Relaxed structures from a DFT study of As on Al's site at the As core of the 30° Shockley partial in AlAs (F-43m)

They can include metastable forms and reference structures, such as a clean host or a free molecule. Learned potentials proposed many of the starting structures, and made any amorphous part.

The defect in the dipole's cell (Al287As289, charge -1, net moment 1 μB), relaxed in r2SCAN:
576
Lattice="21.4726 -19.6914 0.9582 20.3661 19.6914 -0.876 0 0 16.0645" pbc="T T T"
As 12.516 9.409 -0.378
Al 14.854 10.225 -0.254
Al 28.78 10.266 -0.314
As 17.223 6.138 -0.208
As 24.196 6.136 -0.176
Al 19.547 6.95 -0.174
Al 26.508 6.958 -0.231
As 19.522 9.409 -0.185
As 26.478 9.416 -0.232
Al 21.843 10.226 -0.178
As 14.879 12.689 -0.226
Al 24.161 13.506 -0.169
Al 24.264 3.678 -0.121
As 21.845 12.684 -0.139
Al 17.213 13.506 -0.148
As 17.274 15.966 -0.055
As 24.187 15.962 -0.085
Al 19.606 16.802 -0.026
As 12.843 -0.428 0.062
Al 12.968 -2.881 0.235
Al 26.913 -2.865 0.22
As 29.347 -6.962 0.381
Al 10.724 -6.174 0.424
As 10.695 -3.737 0.397
As 31.694 -3.603 0.37
Al 31.674 -6.088 0.473
As 8.411 -6.982 0.597
Al 6.13 -2.897 0.756
Al 34.048 -2.823 0.831
Al 3.907 0.442 0.978
As 6.136 -0.45 1.054
As 41.255 -0.426 1.097
Al 38.963 0.409 1.147
As 34.211 -0.379 1.232
As 4.231 2.882 1.217
Al 6.609 3.613 1.314
As 6.669 6.097 1.372
Al 34.546 3.75 1.479
As 34.59 6.199 1.511
As 32.239 3.022 1.635
Al 9.009 6.912 1.551
Al 11.35 10.257 1.607
As 11.442 2.803 1.685
As 13.71 6.131 1.706
Al 29.96 7.022 1.656
As 29.943 9.469 1.675
As 9.435 -0.535 1.824
Al 13.757 3.667 1.783
Al 27.729 3.688 1.827
As 20.714 6.131 1.841
As 27.67 6.15 1.77
Al 16.041 6.949 1.786
Al 23.031 6.949 1.832
As 16.028 9.411 1.766
As 23.001 9.406 1.826
Al 18.356 10.227 1.821
Al 25.316 10.226 1.786
As 25.308 12.68 1.824
As 30.083 -0.432 1.917
As 18.461 2.86 1.885
As 25.427 2.86 1.891
Al 20.778 3.673 1.898
As 18.371 12.688 1.861
Al 20.696 13.51 1.88
As 16.269 -0.412 2.049
As 23.263 -0.424 2.03
Al 18.581 0.404 2.025
Al 25.567 0.402 1.999
As 20.746 15.97 1.971
Al 23.07 16.805 1.952
Al 11.625 0.353 2.058
As 18.755 -16.818 2.214
Al 21.071 -15.986 2.181
Al 21.144 -6.15 2.243
As 21.086 -3.693 2.168
Al 16.415 -2.867 2.181
Al 23.402 -2.879 2.175
As 21.146 -13.526 2.251
Al 16.531 -12.688 2.306
Al 23.469 -12.706 2.265
As 16.537 -10.234 2.324
As 23.497 -10.247 2.283
Al 18.85 -9.421 2.281
Al 25.828 -9.443 2.326
As 18.829 -6.964 2.255
As 25.82 -6.98 2.293
Al 14.172 -6.141 2.324
As 14.114 -3.686 2.262
As 28.103 -3.695 2.267
Al 30.424 -2.834 2.305
Al 32.213 0.669 2.304
Al 11.889 -9.408 2.441
As 11.862 -6.952 2.447
Al 28.146 -6.155 2.364
Al 9.533 -2.857 2.408
As 30.501 -10.295 2.466
As 32.843 -6.953 2.513
Al 7.252 -6.189 2.628
Al 35.186 -6.163 2.73
As 7.266 -3.752 2.713
As 35.241 -3.701 2.82
Al 37.595 -2.889 2.92
As 2.839 -0.421 3.008
Al 7.552 0.385 2.958
As 37.811 -0.434 3.132
Al 0.546 0.416 3.054
Al 35.512 0.37 3.224
As 7.807 2.829 3.333
As 35.665 2.853 3.446
Al 33.433 7.011 3.53
Al 10.182 3.587 3.614
As 10.186 6.074 3.595
As 12.518 9.414 3.64
Al 31.146 3.83 3.675
As 31.106 6.264 3.661
Al 12.515 6.935 3.691
Al 28.786 10.255 3.703
As 14.951 2.852 3.825
As 28.892 2.861 3.823
As 17.218 6.132 3.809
As 24.198 6.136 3.838
Al 19.543 6.947 3.843
Al 26.509 6.962 3.783
As 19.522 9.407 3.831
As 26.478 9.418 3.784
Al 14.853 10.231 3.763
Al 21.843 10.227 3.838
As 14.874 12.698 3.793
Al 24.17 13.511 3.849
As 21.954 2.855 3.914
Al 17.277 3.672 3.876
Al 24.261 3.677 3.891
As 21.851 12.687 3.878
Al 17.208 13.509 3.871
As 24.213 15.973 3.936
As 19.787 -0.42 4.026
As 26.695 -0.425 4.04
Al 22.089 0.399 4.02
Al 28.997 0.382 3.961
As 17.263 15.97 3.97
Al 19.596 16.803 3.993
As 12.76 -0.427 4.146
Al 15.079 0.398 4.051
As 22.221 -16.812 4.182
Al 17.6 -15.996 4.236
Al 24.554 -15.987 4.197
As 17.603 -3.694 4.182
As 24.583 -3.704 4.205
Al 19.91 -2.874 4.161
Al 26.903 -2.872 4.242
As 17.673 -13.531 4.299
As 24.633 -13.526 4.272
Al 19.988 -12.708 4.266
Al 26.975 -12.734 4.332
As 27.005 -10.263 4.345
As 20.008 -10.247 4.286
Al 15.376 -9.42 4.338
Al 22.328 -9.429 4.286
As 15.352 -6.968 4.313
As 22.314 -6.971 4.259
Al 24.639 -6.162 4.286
Al 17.661 -6.149 4.259
Al 12.946 -2.877 4.277
As 13.066 -10.235 4.417
Al 29.339 -9.436 4.45
As 29.35 -6.957 4.396
As 31.708 -3.593 4.381
Al 10.696 -6.129 4.471
Al 31.679 -6.084 4.486
As 10.639 -3.659 4.468
As 8.404 -6.99 4.619
Al 6.169 -2.896 4.756
Al 34.084 -2.853 4.833
Al 32.28 0.669 4.892
As 6.363 -0.434 4.955
Al 4.061 0.416 5.003
As 41.216 -0.424 5.121
Al 38.919 0.411 5.18
As 4.258 2.877 5.237
As 34.415 -0.445 5.266
Al 6.611 3.681 5.316
As 6.665 6.144 5.399
Al 34.568 3.755 5.474
As 34.596 6.203 5.517
Al 9.011 6.93 5.568
Al 11.352 10.264 5.623
As 11.399 2.782 5.703
As 32.28 3.001 5.654
As 13.7 6.115 5.725
Al 29.954 7.021 5.688
As 29.942 9.463 5.699
Al 13.741 3.645 5.801
Al 27.719 3.688 5.815
As 27.664 6.148 5.783
Al 16.034 6.941 5.802
Al 23.034 6.948 5.846
As 16.024 9.405 5.78
As 23 9.405 5.842
Al 18.354 10.223 5.836
Al 25.315 10.22 5.804
As 25.303 12.673 5.846
As 18.473 2.86 5.896
As 25.418 2.858 5.903
Al 20.788 3.675 5.913
As 20.717 6.133 5.855
As 18.372 12.684 5.874
Al 20.697 13.509 5.894
As 16.342 -0.424 6.023
As 23.239 -0.428 6.048
As 30.276 -0.366 5.961
Al 18.632 0.405 6.019
Al 25.534 0.4 6.026
As 20.749 15.969 5.981
Al 23.071 16.81 5.962
As 18.745 -16.817 6.231
Al 21.065 -15.987 6.198
As 21.083 -3.695 6.182
Al 16.443 -2.879 6.184
Al 23.398 -2.882 6.191
Al 11.651 0.366 6.221
As 21.144 -13.526 6.268
Al 16.536 -12.687 6.318
Al 23.47 -12.705 6.28
As 16.538 -10.233 6.337
As 23.498 -10.244 6.299
Al 18.85 -9.421 6.295
Al 25.831 -9.438 6.344
As 18.828 -6.965 6.269
As 25.828 -6.972 6.309
Al 14.191 -6.172 6.329
Al 21.143 -6.151 6.258
As 14.15 -3.719 6.251
As 28.127 -3.673 6.28
Al 30.454 -2.797 6.317
Al 11.901 -9.454 6.436
As 11.891 -7.013 6.419
Al 28.156 -6.139 6.379
As 30.503 -10.281 6.484
As 32.841 -6.947 6.53
Al 9.552 -3.005 6.605
Al 7.247 -6.207 6.652
Al 35.183 -6.159 6.756
As 7.241 -3.765 6.751
As 35.228 -3.698 6.861
Al 37.579 -2.88 6.945
As 2.861 -0.415 6.982
Al 0.568 0.418 7.037
Al 7.368 0.414 7.06
As 37.76 -0.42 7.183
As 9.558 -0.612 7.261
Al 35.462 0.436 7.307
As 7.784 2.847 7.336
As 35.661 2.895 7.473
Al 33.434 6.993 7.546
Al 10.175 3.593 7.642
As 10.181 6.079 7.61
Al 31.122 3.76 7.667
As 31.115 6.21 7.668
Al 12.513 6.937 7.707
As 12.518 9.415 7.654
Al 28.778 10.243 7.723
As 14.977 2.855 7.833
As 28.856 2.882 7.83
As 17.226 6.14 7.823
Al 26.506 6.95 7.802
As 19.523 9.41 7.847
As 26.474 9.406 7.802
Al 14.855 10.227 7.778
As 14.88 12.691 7.806
Al 29.028 0.432 7.913
As 21.958 2.855 7.932
Al 17.295 3.683 7.885
Al 24.266 3.676 7.909
As 24.195 6.133 7.856
Al 19.55 6.952 7.857
Al 21.844 10.227 7.854
As 21.845 12.686 7.895
Al 17.213 13.508 7.884
Al 24.162 13.506 7.868
As 26.728 -0.416 8.028
Al 15.249 0.408 8.036
Al 22.088 0.398 8.046
As 17.273 15.967 7.976
As 24.187 15.965 7.955
Al 19.605 16.803 8.004
As 13.005 -0.469 8.102
As 19.788 -0.419 8.051
As 22.226 -16.811 8.194
Al 24.56 -15.987 8.207
As 17.61 -3.697 8.2
As 24.589 -3.698 8.219
Al 19.915 -2.874 8.178
Al 17.605 -15.987 8.258
As 17.673 -13.523 8.317
As 24.633 -13.526 8.286
Al 19.988 -12.703 8.282
As 20.009 -10.243 8.302
Al 22.329 -9.426 8.302
As 15.355 -6.979 8.333
As 22.316 -6.967 8.274
Al 17.663 -6.153 8.277
Al 24.642 -6.158 8.301
Al 13.025 -2.932 8.279
Al 26.911 -2.866 8.251
Al 26.973 -12.725 8.362
As 13.063 -10.25 8.436
As 27.003 -10.256 8.369
Al 15.374 -9.432 8.355
As 29.346 -6.955 8.414
As 31.694 -3.599 8.402
Al 29.336 -9.433 8.468
Al 10.758 -6.311 8.475
Al 31.674 -6.084 8.505
As 10.788 -3.903 8.471
As 8.411 -7.008 8.636
Al 6.126 -2.886 8.783
Al 34.048 -2.82 8.862
As 6.195 -0.426 9.028
Al 3.945 0.434 9.042
As 41.257 -0.424 9.117
Al 38.964 0.412 9.173
As 34.209 -0.376 9.262
As 4.242 2.884 9.261
Al 6.614 3.657 9.342
As 6.665 6.127 9.425
Al 34.545 3.75 9.511
As 34.588 6.199 9.544
Al 9.009 6.927 9.588
Al 11.352 10.263 9.639
As 11.455 2.809 9.697
As 32.238 3.021 9.668
As 13.717 6.135 9.736
Al 29.959 7.009 9.691
As 29.946 9.452 9.711
As 9.645 -0.639 9.828
Al 13.777 3.673 9.809
As 27.668 6.143 9.803
Al 16.047 6.953 9.818
As 16.03 9.414 9.798
Al 25.319 10.227 9.819
As 18.476 2.864 9.913
As 25.426 2.857 9.924
Al 20.79 3.679 9.928
Al 27.728 3.682 9.86
As 20.72 6.137 9.872
Al 23.036 6.952 9.864
As 23.004 9.41 9.858
Al 18.358 10.229 9.854
As 18.37 12.689 9.893
As 25.315 12.683 9.857
Al 20.694 13.51 9.913
As 30.08 -0.432 9.95
Al 25.566 0.4 10.033
As 20.739 15.97 10.004
Al 23.058 16.806 9.985
As 16.363 -0.422 10.075
As 23.261 -0.424 10.064
Al 11.835 0.387 10.052
Al 18.647 0.409 10.056
As 18.754 -16.816 10.246
Al 21.069 -15.985 10.212
As 21.087 -3.692 10.201
Al 16.464 -2.879 10.209
Al 23.403 -2.879 10.208
As 21.144 -13.525 10.283
Al 16.53 -12.689 10.339
Al 23.468 -12.705 10.294
As 23.494 -10.245 10.315
Al 18.849 -9.421 10.313
As 18.829 -6.964 10.289
As 25.817 -6.978 10.329
Al 21.144 -6.149 10.275
As 14.177 -3.727 10.288
As 28.101 -3.694 10.301
Al 30.423 -2.833 10.338
Al 32.211 0.669 10.336
As 16.536 -10.235 10.358
Al 25.825 -9.44 10.365
Al 14.203 -6.181 10.353
Al 28.145 -6.152 10.398
Al 9.609 -3.041 10.431
As 30.502 -10.283 10.5
Al 11.912 -9.481 10.474
As 11.914 -7.048 10.48
As 32.843 -6.948 10.545
Al 7.26 -6.19 10.664
As 7.277 -3.738 10.743
Al 35.187 -6.16 10.762
As 35.24 -3.699 10.851
Al 37.593 -2.887 10.95
As 2.816 -0.42 11.033
Al 7.614 0.345 10.955
Al 0.53 0.42 11.079
As 37.809 -0.432 11.158
Al 35.51 0.372 11.254
As 7.852 2.794 11.331
As 35.662 2.855 11.48
As 10.194 6.072 11.619
Al 33.437 7.001 11.575
Al 10.218 3.585 11.652
Al 31.146 3.827 11.709
As 31.107 6.26 11.697
Al 12.522 6.939 11.721
As 12.52 9.416 11.67
Al 28.786 10.252 11.736
As 17.227 6.14 11.84
Al 26.51 6.961 11.816
As 26.479 9.417 11.816
Al 14.854 10.233 11.795
As 14.873 12.699 11.824
As 14.975 2.86 11.85
As 21.956 2.858 11.948
As 28.891 2.859 11.857
Al 17.295 3.682 11.903
Al 24.262 3.678 11.924
As 24.199 6.137 11.871
Al 19.551 6.953 11.875
As 19.526 9.412 11.863
Al 21.847 10.23 11.871
As 21.854 12.691 11.909
Al 17.207 13.51 11.903
Al 24.172 13.513 11.881
Al 28.995 0.381 11.996
As 17.258 15.97 12.001
As 24.211 15.976 11.962
Al 19.589 16.803 12.025
As 12.908 -0.447 12.106
As 19.799 -0.417 12.08
As 26.693 -0.424 12.075
Al 15.184 0.408 12.053
Al 22.097 0.401 12.062
As 22.215 -16.81 12.214
Al 24.547 -15.979 12.222
As 17.616 -3.694 12.23
As 24.581 -3.701 12.241
Al 19.92 -2.873 12.201
Al 17.597 -15.994 12.268
As 17.67 -13.529 12.334
As 24.629 -13.521 12.305
Al 19.984 -12.705 12.298
As 20.005 -10.244 12.32
Al 22.325 -9.427 12.319
As 22.311 -6.968 12.293
Al 24.637 -6.159 12.321
Al 17.667 -6.149 12.299
Al 13.006 -2.905 12.279
Al 26.902 -2.872 12.276
Al 26.973 -12.732 12.38
As 27.004 -10.261 12.387
Al 15.379 -9.425 12.378
As 15.361 -6.973 12.362
As 29.349 -6.955 12.43
As 31.707 -3.593 12.414
As 13.073 -10.25 12.474
Al 29.338 -9.435 12.486
Al 10.74 -6.227 12.479
Al 31.678 -6.083 12.52
As 10.738 -3.787 12.45
As 8.414 -6.991 12.65
Al 6.165 -2.888 12.796
Al 34.084 -2.853 12.865
As 6.268 -0.391 12.927
Al 32.281 0.668 12.925
Al 3.973 0.446 13.044
As 41.202 -0.423 13.146
Al 38.909 0.411 13.209
As 34.417 -0.445 13.298
As 4.245 2.889 13.267
Al 6.621 3.619 13.31
As 6.676 6.097 13.431
Al 34.568 3.756 13.512
As 9.509 -0.606 13.556
As 34.597 6.203 13.564
Al 9.015 6.914 13.596
As 11.451 2.796 13.719
As 32.28 3 13.689
Al 29.955 7.025 13.722
As 29.944 9.467 13.733
Al 11.35 10.259 13.655
Al 13.769 3.664 13.831
Al 27.719 3.69 13.849
As 13.713 6.129 13.752
As 27.665 6.151 13.817
Al 16.043 6.95 13.834
As 16.028 9.411 13.812
Al 25.322 10.231 13.835
As 18.472 2.864 13.932
As 25.418 2.86 13.937
Al 20.788 3.678 13.947
As 20.72 6.136 13.889
Al 23.037 6.953 13.88
As 23.006 9.411 13.874
Al 18.357 10.226 13.869
As 18.372 12.686 13.905
As 25.317 12.688 13.873
Al 20.695 13.508 13.926
As 30.277 -0.366 13.994
As 20.743 15.968 14.011
Al 23.063 16.802 13.991
As 16.327 -0.415 14.087
As 23.238 -0.426 14.093
Al 11.679 0.35 14.075
Al 18.622 0.409 14.07
Al 25.533 0.402 14.064
Al 21.059 -15.984 14.229
As 21.082 -3.693 14.225
Al 16.442 -2.871 14.225
Al 23.397 -2.88 14.229
As 18.74 -16.817 14.263
As 21.14 -13.524 14.299
Al 23.464 -12.7 14.31
As 23.496 -10.24 14.33
Al 18.849 -9.418 14.333
As 18.827 -6.962 14.312
As 25.827 -6.97 14.343
Al 21.142 -6.149 14.295
As 14.148 -3.702 14.302
As 28.127 -3.673 14.313
Al 16.536 -12.684 14.356
As 16.537 -10.23 14.381
Al 25.829 -9.435 14.38
Al 14.19 -6.157 14.369
Al 28.156 -6.139 14.413
Al 9.572 -2.898 14.446
Al 30.454 -2.797 14.351
As 30.502 -10.294 14.515
Al 11.902 -9.443 14.488
As 11.892 -7 14.484
As 32.84 -6.952 14.562
Al 7.259 -6.171 14.679
Al 35.182 -6.161 14.788
As 7.276 -3.717 14.773
As 35.227 -3.699 14.893
Al 37.578 -2.881 14.978
As 2.814 -0.423 15.011
As 7.64 0.257 15.009
Al 0.534 0.422 15.07
As 37.761 -0.422 15.218
Al 35.463 0.433 15.342
As 7.823 2.805 15.341
As 35.663 2.892 15.508
As 10.18 6.058 15.637
Al 33.431 7.008 15.588
Al 10.231 3.565 15.677
Al 31.124 3.765 15.7
As 31.116 6.216 15.702
Al 12.515 6.93 15.737
Al 29.031 0.434 15.945
As 14.965 2.859 15.871
As 28.858 2.885 15.863
Al 17.284 3.679 15.921
As 21.954 2.857 15.967
As 19.768 -0.416 16.102
As 26.731 -0.415 16.061
Al 15.128 0.403 16.065
Al 22.074 0.4 16.087
As 22.22 -16.809 16.223
Al 24.552 -15.974 16.237
As 17.594 -3.688 16.248
Al 19.903 -2.872 16.219
Al 17.605 -15.988 16.292
As 24.63 -13.518 16.316
Al 19.988 -12.704 16.317
As 20.01 -10.243 16.336
Al 22.33 -9.426 16.336
As 22.318 -6.967 16.308
Al 24.642 -6.156 16.335
Al 17.654 -6.144 16.317
As 24.59 -3.696 16.253
As 17.674 -13.525 16.352
Al 26.977 -12.742 16.384
As 27.006 -10.269 16.396
Al 15.369 -9.416 16.395
As 15.344 -6.961 16.38
As 13.057 -10.23 16.49
Al 29.337 -9.441 16.498
